crystal	space group	system	method	remark	result
clean Ru(0001)	-	Cl atom (bonded to 3 Ru of the surface) of the adsorbed product of the step MoOCl4 → MoOCl3* + Cl*, adsorbed at a surface density of 0.99 × 10¹⁴ per cm²	r2SCAN ΔSCF on r2SCAN+rVV10 geometries	its lab check passed, but had no case like this; the product may have lower forms	EB(Cl 2p3/2) (EF = 0, calibrated to one experimental line) 198.81 eV
(111) surface of silicon with every outermost atom terminated by a single hydrogen atom	-	etch step (*Si)SiH2Cl + HF(g) + H2O(g) → *SiH + H2O(g) + SiH2ClF(g) (HF breaking the last Si-Si back bond, with H2O as the proton's relay), 1.15 nm² supercell	HSE06-D3(BJ)//r2SCAN+rVV10 with a ωB97M-V cluster correction	r2SCAN+rVV10 missed its lab check on barriers	Ea (from the adsorbed state) 1.06 eV; ΔETS vs. isolated reactants 0.42 eV; ΔE‡_rev (adsorbed products → TS) 1.94 eV; overall barrier height (greatest energy of any state above any preceding one, desorption steps included) 1.16 eV
polar orthorhombic (Pca21) Hf0.5Zr0.5O2 with Ca on 3.12% of the cation sites and compensating vacancies on 1.56% of the O sites	-	clamped to the polar phase's (001) plane at 0% biaxial strain, in its own lowest orientation, one quasi-random Zr16Hf15CaO63 cell	DFT (PBEsol)	not checked against measurements	relative energy with respect to the ferroelectric Pca2_1 film 0.0 meV per formula unit
gas-phase reaction POCl3 + H2O → POCl2(OH) + HCl	-	-	PBE0-D3(BJ)	not checked against measurements	reaction enthalpy at 298 K -37.3 kJ mol⁻¹; ΔrS(298 K, 1 bar) 7 J/(mol K)
amorphous In-Zn-O with In:Zn = 1:5	-	Zn atom (neighbours O at 1.90 and 1.93 Å; nearest metal Zn at 2.69 Å; 2.02 Å from the defect) at an O vacancy (charge +1; the missing O was bonded to 1 In and 4 Zn; nearest metals Zn at 2.0 Å, Zn at 2.0 Å, Zn at 2.0 Å, In at 2.5 Å and Zn at 2.7 Å)	HSE06 on r2SCAN geometries	a learned potential made the glass; it may ionize in a larger cell; this form is never the stable one in HSE06	atomic s spin population ρs in the PAW sphere 0.031 electrons; p-electron spin moment of the atom within its PAW sphere 0.029 electrons; d spin density integrated over the atom's PAW sphere 0.010 electrons
a free-standing (100) film of 6 cation layers cut from β (C2/m) Ga2O3	-	indexed on a 12.2 × 3.0 × 5.8 Å cell, 2×1 cell, with 1 H2O taken up on each face per 35 Å² cell	r2SCAN+rVV10	not checked against measurements	longitudinal surface stress along the 6.08 Å edge of the surface cell (negative if compressive) 2.27 N/m; surface stress perpendicular to the 6.08 Å cell edge (tensile positive) 1.76 N/m; shear surface stress along the 6.08 Å cell edge (absolute value) 0.00 N/m
titanium disilicide (TiSi₂)	Fddd, orthorhombic	free-standing 1.07 nm thick (001) film, lattice parameters ordered a < b < c, thickness 5 atomic layers, top face covered with an ordered layer of adsorbed fluorine at 5.1 atoms/nm², [11̄0] transport at 300 K	r2SCAN meta-GGA	not checked against measurements	Sharvin conductance per unit width 4.40 G₀/nm; specific ballistic conductance Gb/A 0.320 ×10¹⁵ S/m²; ballistic conductance per area normalized to the bulk value 0.515; conductivity ratio σ/σ_bulk assuming equal, constant relaxation times 0.339
O vacancy holding one H in amorphous In-Zn oxide (In:Zn = 5:1)	-	-	HSE06 (relaxed in HSE06)	a learned potential made the glass; not checked against measurements; in r2SCAN it would probably ionise first at some sites	σ over sites of the lowest single-hop barrier for metal-bonded H to hydroxyl, charge +1 0.37 eV
Ti-site-substituted BaTiO₃ in the perovskite structure (1 Sn per 8 f.u.)	-	space group R3m, zero stress, pseudocubic axes with a ≤ b ≤ c	DFT (PBEsol)	the same calculation in PBEsol on the r2SCAN+rVV10 structure missed its lab check	optical relative permittivity parallel to a 5.72; ε^∞_bb 5.72; optical permittivity ε∞ along c 5.72
Rh	Fm-3m	in compression along [111], other stresses relaxed	r2SCAN meta-GGA	not checked against measurements; run without spin, though a magnetic state lies lower at the highest stress; approximate; only a few wavevectors were tested	ideal strength (true stress, limited by phonon instability) 62.1 GPa; compressive strain (L0 − L)/L0 at the first loss of stability 10.7 %
Si₂Cl₆ adsorbate on hydroxylated rutile SnO₂(110) with surface densities of 4.7 nm⁻² terminal OH and 4.7 nm⁻² bridging OH	-	coverage 0.78 per nm², reacted: split into SiOCl3 (with O from the surface, unbound), SiCl2 (on O) and Cl (on Sn), 1 Si-Si and 1 Si-Cl bonds opened	r2SCAN+rVV10	not checked against measurements; electrons probably enter the slab's conduction band, so it's sensitive to the cell and method; depends on the slab's thickness; other products may be lower	reactive chemisorption energy, gas-phase reference (negative = exothermic) -3.31 eV
H₂S on unpassivated GaN(101̄0)	-	coverage 1.01 per nm², reacted: split into SH (on Ga) and H (on N), 1 S-H bond opened	HSE06-D3//r2SCAN+rVV10	not checked against measurements	reactive chemisorption energy, gas-phase reference (negative = exothermic) -2.88 eV
In-Ga-Zn oxide (amorphous, 2:1:2 metal atomic ratio)	-	O atom (bonded to 1 In, 1 Ga and 1 Zn; to 2 In, 1 Ga and 1 Zn without the defect; 2.86 Å from the defect) at an O vacancy holding two H (charge 0; as two H on metals; the missing O was bonded to 2 In, 1 Ga and 1 Zn; nearest metals Zn at 1.9 Å, In at 2.2 Å, Ga at 2.3 Å, In at 2.6 Å and Zn at 3.1 Å)	r2SCAN meta-GGA	such values missed their lab check; a learned potential made the glass; includes a lasting rearrangement of the glass	¹⁷O quadrupole coupling constant (C_Q) -2.22 MHz; quadrupolar asymmetry parameter ηQ 0.49
the reaction MoOI3* → MoOI2* + I* on Mo(110) precovered with 8.0 O per nm²	-	1.12 nm² cell	harmonic transition-state theory on RPBE//rev-vdW-DF2	the layer rearranges into a higher form than its reference, and a lower one may exist; the barrier may be too high, as the path starts above the reactants' lowest state; the saddle has no imaginary mode on a rigid slab	lg(k_fwd/s⁻¹) at 200 °C 5.6; lg(k_fwd/s⁻¹) at 300 °C 6.8; lg(k_fwd/s⁻¹) at 400 °C 7.7; log10(k_rev/s⁻¹) at 300 °C, per site at unit coverages 4.0
nickel monosilicide (NiSi)	Pnma, orthorhombic	free-standing 0.67 nm thick (010) film, at 300 K, for charge transport in the [001] direction in a slab of 4 atomic planes	r2SCAN meta-GGA	not checked against measurements	Sharvin conductance per unit width 4.21 G₀/nm; specific ballistic conductance Gb/A 0.489 ×10¹⁵ S/m²; ballistic conductance per area normalized to the bulk value 0.973; conductivity ratio σ/σ_bulk assuming equal, constant relaxation times 0.643
otherwise H-covered Si(110)	-	reaction Cl* + H* → HCl(g) (recombinative desorption) at two top atoms that surface each other across a trough (Si-Cl and Ge-H), 1.25 nm² cell	HSE06-D3(BJ)//r2SCAN+rVV10	r2SCAN+rVV10 missed its lab check on barriers	activation energy 2.71 eV; ΔE‡_rev (adsorbed products) 0.09 eV; overall kinetic barrier for reaction and desorption (largest cumulative climb between any state and a later one) 2.87 eV
β-silicon nitride	-	O at an interstitial site (Oᵢ), charge state q = 0	r2SCAN meta-GGA	-	on-site force constant of O along the softest direction 5.8 eV/Å²; middle eigenvalue of the on-site force-constant matrix of O 14.0 eV/Å²; largest eigenvalue of the on-site force-constant matrix of O 24.2 eV/Å²
Ru substituted at the Ta position in non-crystalline Ru₃₇Ta₃₇N₂₆	-	arithmetic mean over sites	RPBE on r2SCAN geometries	not checked against measurements; a learned potential made the glass; only 2 sites gave a value; sites were chosen for an easy hop of the host's atom	attractive interaction energy with a neighbouring Ta vacancy (negative if repulsive) -0.12 eV; vacancy-mediated migration barrier into an adjacent Ta vacancy 0.87 eV; activation energy of the vacancy hop relative to that of Ta itself (difference in barriers minus vacancy binding) -0.51 eV
wurtzite AlN doped with 8.33% In on the cation sites	-	(0001) film, biaxial strain ε = -3%, one Al₄₄In₄N₄₈ quasirandom cell, no domain walls	r2SCAN meta-GGA	the same calculation in r2SCAN+rVV10 missed its lab check	substrate-clamped piezoelectric constant d33,f in the out-of-plane direction 2.05 pm/V
TiAl	P4/mmm	O migration by the interstitial mechanism	r2SCAN meta-GGA	not checked against measurements; run without spin, though r2SCAN would give the crystal moments; a lower path may have been missed; reaching this path from the most stable site may cost more	Em (3D diffusion, without ZPE) 1.35 eV; migration energy for three-dimensional diffusion including zero-point energy 1.33 eV
amorphous Al₂O₃ capped with amorphous ZrO₂	-	Zr atom (bonded to 5 O at 1.99 to 2.32 Å; 2.3 Å from the defect's centre; 2.0 Å into the amorphous ZrO2 from the interface) at an O vacancy (charge +2; 3.1 Å into the amorphous ZrO2 from the interface) in a stack	r2SCAN ΔSCF on HSE06 geometries	atoms' shifts narrowly missed their lab check; one small model of the interface; includes a wider rearrangement of the stack	Zr 3d chemical shift from the average binding energy in the bulk-like region of the amorphous ZrO₂ in the absence of the defect 0.91 eV
clean W(110)	-	reaction MoCl5 → MoCl4* + Cl* at a full inhibitor layer of 1-hexene (bound by BuCHCH2 → C6H11* + ½ H2; 3.4 per nm²), cell footprint 1.48 nm², gas pressure set to 10 Pa	transition-state theory on optB88-vdW//r2SCAN+rVV10	not checked against measurements; from a constrained structure, not a true saddle; other bonds change too; the inhibitors move aside, over an unknown barrier; the rate leaves out the wait in a deeper state, so may be far too fast; the top may be a constrained point on the way into the layer; with estimated vibrations	log10 of the backward rate constant (s⁻¹) at 400 °C -3.8
bare TiN(100)	-	MoOCl4 adsorbed on a full inhibitor layer of pyridine (bound by pyridine → C5H4N* + ½ H2; 4.5 per nm²), less one molecule per cell,, 1.78 nm² cell	r2SCAN+rVV10	-	nearest-neighbour distance from the molecule's Cl to surface Ti 2.53 Å; precursor Mo height above the top non-hydrogen atom of the undisturbed layer -0.2 Å; sum of the Bader net atomic charges over the adsorbed molecule -1.15 e
gas-phase reaction MoCp2H2 → MoCpH2 + Cp	-	-	a collision-limit estimate on PBE0-D3(BJ)	not checked against measurements; a ground state's spin is unsure	common logarithm of an upper bound on the high-pressure-limit rate constant in s⁻¹ at 200 °C -30.0; common logarithm of an upper bound on the high-pressure-limit rate constant in s⁻¹ at 300 °C -20.7; common logarithm of an upper bound on the high-pressure-limit rate constant in s⁻¹ at 400 °C -14.2